Computed values

At the r2SCAN meta-GGA level, BaCaTi2O6 in Amm2 shows a volume of 12.2 Å³/atom.

According to r2SCAN meta-GGA, Zr48GeSi15 in P1 has a volume of 20.7 Å³/atom.

At the r²SCAN+U level, Bi16ZnNi7O48 in C2/m shows a volume of 12.6 Å³/atom.

At the r2SCAN meta-GGA level, LaCu11Al in C2/m shows a volume of 13.6 Å³/atom.

According to OFR2, Fe5Co6Ga in Immm has a volume of 11.2 Å³/atom.

At the HSE06 hybrid DFT level, TaNb2O6 in P42/mnm shows a volume of 11.8 Å³/atom.

According to r2SCAN meta-GGA, LaAu in Pnma has a volume of 27.6 Å³/atom.

At the r2SCAN meta-GGA level, Zr30RuSn18Si5 in R-3m shows a volume of 21.3 Å³/atom.

According to r2SCAN meta-GGA, CdInPSe in Pmn21 has a volume of 27.2 Å³/atom.

At the r2SCAN meta-GGA level, MgGa36N36 in P3m1 (treated as non-magnetic) shows a volume of 11.5 Å³/atom.

At the r2SCAN meta-GGA level, La2Pd5Zn5 in Pmmm shows a volume of 18.1 Å³/atom.

At the r²SCANh level, Li2Nb4O11 in Cc (treated as non-magnetic) shows a volume of 12.1 Å³/atom.

At the r2SCAN meta-GGA level, NiSi15(CN2)8N16 in P1 shows a volume of 13.0 Å³/atom.

According to r2SCAN meta-GGA, CeNiPb in F-43m has a volume of 23.1 Å³/atom.

According to r2SCAN meta-GGA, YNi4In6 in P-6m2 has a volume of 18.3 Å³/atom.

At the r²SCAN+rVV10 level, D022 hafnium trialuminide shows a volume of 16.9 Å³/atom.